{"compound": "Fe5Co3Pt2", "space_group": "P4/mmm", "method": "r2SCAN meta-GGA", "elastic stiffness coefficient c13 [GPa]": 169.9, "elastic stiffness coefficient c33 [GPa]": 292.8, "elastic stiffness coefficient c44 [GPa]": 126.7, "largest atomic spin magnetic moment [μB]": 3.363, "VRH Poisson's ratio": 0.291, "longitudinal sound velocity vl (polycrystalline) [km/s]": 5.495}
{"compound": "Cu4NiCo", "space_group": "P3m1, No. 156", "method": "DFT (PBEsol)", "elastic stiffness coefficient c13 [GPa]": 111.1, "elastic stiffness coefficient c33 [GPa]": 329.2, "elastic stiffness coefficient c44 [GPa]": 61.84, "largest atomic spin magnetic moment [μB]": 1.622, "VRH Poisson's ratio": 0.326, "longitudinal sound velocity vl (polycrystalline) [km/s]": 5.537}
{"compound": "Cu4Pt5Co", "space_group": "P4/mmm, No. 123", "method": "r2SCAN meta-GGA", "elastic stiffness coefficient c13 [GPa]": 180.5, "elastic stiffness coefficient c33 [GPa]": 245.9, "elastic stiffness coefficient c44 [GPa]": 100.1, "largest atomic spin magnetic moment [μB]": 2.233, "VRH Poisson's ratio": 0.344, "longitudinal sound velocity vl (polycrystalline) [km/s]": 4.442}
{"compound": "Pd5Ni2", "space_group": "I4/mmm", "method": "DFT (PBEsol)", "elastic stiffness coefficient c13 [GPa]": 183.9, "elastic stiffness coefficient c33 [GPa]": 243.4, "elastic stiffness coefficient c44 [GPa]": 100.1, "largest atomic spin magnetic moment [μB]": 0.798, "VRH Poisson's ratio": 0.354, "longitudinal sound velocity vl (polycrystalline) [km/s]": 5.082}
{"compound": "Cu2Co", "space_group": "I4/mmm, No. 139", "method": "DFT (PBEsol)", "elastic stiffness coefficient c13 [GPa]": 152.7, "elastic stiffness coefficient c33 [GPa]": 235.6, "elastic stiffness coefficient c44 [GPa]": 105.8, "largest atomic spin magnetic moment [μB]": 1.571, "VRH Poisson's ratio": 0.340}
{"compound": "BiMgCs", "space_group": "P4/nmm, No. 129", "method": "DFT (PBEsol)", "elastic stiffness coefficient c13 [GPa]": 10.03, "elastic stiffness coefficient c33 [GPa]": 23.32, "elastic stiffness coefficient c44 [GPa]": 7.09, "VRH Poisson's ratio": 0.236, "longitudinal sound velocity vl (polycrystalline) [km/s]": 2.434, "S-wave velocity of the polycrystalline material [km/s]": 1.431}
{"compound": "CrNb2ZrC4", "space_group": "R3m, No. 160", "method": "DFT (PBEsol)", "elastic stiffness coefficient c13 [GPa]": 179.1, "elastic stiffness coefficient c33 [GPa]": 485.9, "elastic stiffness coefficient c44 [GPa]": 221.2, "largest atomic spin magnetic moment [μB]": 1.468, "VRH Poisson's ratio": 0.231, "longitudinal sound velocity vl (polycrystalline) [km/s]": 8.501}
{"compound": "Ti2InS", "space_group": "R3m", "method": "DFT (PBEsol)", "elastic stiffness coefficient c13 [GPa]": 81.06, "elastic stiffness coefficient c33 [GPa]": 186.3, "elastic stiffness coefficient c44 [GPa]": 82.16, "VRH Poisson's ratio": 0.257, "longitudinal sound velocity vl (polycrystalline) [km/s]": 5.806, "S-wave velocity of the polycrystalline material [km/s]": 3.321}
{"compound": "MnCo5Ga4", "space_group": "P4/mmm", "method": "DFT (PBEsol)", "elastic stiffness coefficient c13 [GPa]": 174.0, "elastic stiffness coefficient c33 [GPa]": 261.4, "elastic stiffness coefficient c44 [GPa]": 128.3, "largest atomic spin magnetic moment [μB]": 2.783, "VRH Poisson's ratio": 0.313, "longitudinal sound velocity vl (polycrystalline) [km/s]": 5.867}
{"compound": "TiLu2MgO6", "space_group": "R-3, No. 148", "method": "DFT (PBEsol)", "elastic stiffness coefficient c13 [GPa]": 47.26, "elastic stiffness coefficient c33 [GPa]": 175.7, "elastic stiffness coefficient c44 [GPa]": 66.84, "VRH Poisson's ratio": 0.244, "longitudinal sound velocity vl (polycrystalline) [km/s]": 5.456, "S-wave velocity of the polycrystalline material [km/s]": 3.175}
{"compound": "Tl2LiMnH6", "space_group": "P-3m1", "method": "DFT (PBEsol)", "elastic stiffness coefficient c13 [GPa]": 11.29, "elastic stiffness coefficient c33 [GPa]": 66.61, "elastic stiffness coefficient c44 [GPa]": 6.26, "largest atomic spin magnetic moment [μB]": 1.668, "VRH Poisson's ratio": 0.304, "longitudinal sound velocity vl (polycrystalline) [km/s]": 2.225}
{"compound": "Be2HgZnTe4", "space_group": "P3m1", "method": "DFT (PBEsol)", "elastic stiffness coefficient c13 [GPa]": 29.42, "elastic stiffness coefficient c33 [GPa]": 117.4, "elastic stiffness coefficient c44 [GPa]": 19.63, "VRH Poisson's ratio": 0.293, "longitudinal sound velocity vl (polycrystalline) [km/s]": 3.651, "S-wave velocity of the polycrystalline material [km/s]": 1.975}
{"compound": "Si7C4Ge3", "space_group": "R3, No. 146", "method": "GFN1-xTB (tight binding)", "elastic stiffness coefficient c13 [GPa]": 61.97, "elastic stiffness coefficient c33 [GPa]": 269.5, "elastic stiffness coefficient c44 [GPa]": 66.50, "VRH Poisson's ratio": 0.254, "empirically estimated Vickers hardness [GPa]": 11.50}
{"compound": "Hf3S3Se2Te", "space_group": "R3", "method": "rVV10", "elastic stiffness coefficient c13 [GPa]": 10.43, "elastic stiffness coefficient c33 [GPa]": 38.60, "elastic stiffness coefficient c44 [GPa]": 9.47, "VRH Poisson's ratio": 0.238}
{"compound": "CuNiTa", "space_group": "P-6m2, No. 187", "method": "DFT (PBEsol)", "elastic stiffness coefficient c13 [GPa]": 120.3, "elastic stiffness coefficient c33 [GPa]": 395.6, "elastic stiffness coefficient c44 [GPa]": 56.70, "VRH Poisson's ratio": 0.335, "longitudinal sound velocity vl (polycrystalline) [km/s]": 4.983, "S-wave velocity of the polycrystalline material [km/s]": 2.482}
{"compound": "AlGa2In3N6", "space_group": "R3, No. 146", "method": "DFT (PBEsol)", "elastic stiffness coefficient c13 [GPa]": 94.69, "elastic stiffness coefficient c33 [GPa]": 316.1, "elastic stiffness coefficient c44 [GPa]": 60.56, "VRH Poisson's ratio": 0.300, "empirically estimated Vickers hardness [GPa]": 10.94}